First-principles data

* Cs2RbAu3 in P-3m1: r²SCAN volume 46.0 Å³/atom
* Ta2W3Os4 in Cmcm, no spin: r²SCAN volume 15.7 Å³/atom
* RbNaHgCl4 in Ama2: r²SCAN+rVV10 volume 29.2 Å³/atom
* Cd(OH)Br in P63mc: r²SCAN+D4 volume 16.1 Å³/atom